Calculated properties

tetragonal Co2ZrSi2 in I4/mmm, no. 139, (1 0 0) facet, 9.3-Å-thick slab | GGA-PBEsol | mean nearest-neighbour distance 2.335 Å | film thickness (nucleus to nucleus) 7.724 Å | separation of the closest pair of atoms 2.190 Å
orthorhombic HfGeTe4 in Cmc2_1, no. 36, (1 1 0) facet, 3.8-Å-thick slab | PET-OMat-S (machine-learned potential) | E_surf 0.30 J/m^2
rhombohedral Mg2SSe in R-3m, no. 166, (11-20) facet, 7.5-Å-thick slab | RPBE | E_surf 0.66 J/m^2
Sc3In2N5 in C2/m | TPSS | calculated energy band gap 1.62 eV
orthorhombic TiMoCo in Ima2, no. 46, (0 1 0) facet, 11.7-Å-thick slab | RPBE | vacuum work function 3.52 eV
monoclinic HfNb2C3 in C2/m, no. 12, (1 0 0) facet, 4.8-Å-thick slab | PET-OMAD-S (machine-learned potential) | E_surf 3.50 J/m^2
monoclinic NbWS2Se2 in Cm, no. 8, nanosheet, layer count 2 | r2SCAN+rVV10 | near-Fermi-level density of states (DOS, window half-width ≈ 0.2 eV) 0.577 states/eV per atom
rhombohedral PbBrI in R3m, no. 160, nanosheet, layer count 3 | DFT-LDA | energy of cleavage 0.20 J/m^2